DFT results

We ran DFT (r2SCAN) on CoPt2 (space group Cm) and found that its sizes of spin moments (with spin-orbit coupling, Co) is 2.26 μB, its sizes of spin moments (with spin-orbit coupling, Pt) is 0.33 μB and its net spin moment (with spin-orbit coupling) is 2.79 μB per formula unit.

We ran r2SCAN+rVV10 on Mg4MnTe4Se (space group I-4) and found that its quadrupole coupling size (Mn) is 0.682 MHz, its highest NQR line (Mn) is 0.205 MHz, its field gradient Vzz (Te) is 2.17 ×10²¹ V/m², its field gradient's asymmetry (Te) is 0.93, its field gradient Vzz (Se) is -0.55 ×10²¹ V/m² and its field gradient's asymmetry (Se) is 0.00.

We ran hybrid DFT (HSE06) on Ac3BiSn4O14 (space group R-3m) and found that its calculated least direct gap is 4.35 eV, its calculated band gap with spin-orbit coupling is 4.05 eV and its calculated least direct gap with spin-orbit coupling is 4.31 eV.

When CaIrGe (space group P21/c) is calculated with DFT (r2SCAN), the field gradient Vzz (Ca) is -1.40 ×10²¹ V/m², the field gradient's asymmetry (Ca) is 0.35, the quadrupole coupling size (Ca) is 1.38 MHz, the highest NQR line (Ca) is 0.293 MHz, the field gradient Vzz (Ge) is -9.42 ×10²¹ V/m² and the field gradient's asymmetry (Ge) is 0.85.